According to HISS, the C–Sn complex (C_O–Sn_Hf) in baddeleyite-type HfO2 (at the O site with 3 Hf neighbors (average distance 2.08 Å), spin moment 0 μB in the +2 charge state and 1 μB in the +1 charge state, with the +2 charge state in a metastable structure) (remark: a lower electronic state was found; one charge is never the lowest (negative U); such barriers missed their lab check, and real ones can be far lower) has an E_b,n (classical, CC diagram, q = +2 before capture) of 1.15 eV and a Marcus barrier for electron capture in charge state +2 of 1.01 eV.
At the r²SCAN level, one impact of a neutral 25 eV Ar atom on (101) face of α-cristobalite SiO2 hydroxylated with 4.9 single Si–OH per square nanometre (along the normal, straight-in line passing 0.60 Å from H (z = +0.1 Å) and 1.31 Å from O (z = −0.3 Å), z from the top, slab at 0 K) (remark: not checked against measurements; one trajectory, not a mean) shows a lasting energy change of the relaxed slab holding the Ar and whatever left it, at rest, relative to the untouched slab and the free projectile of 2.17 eV.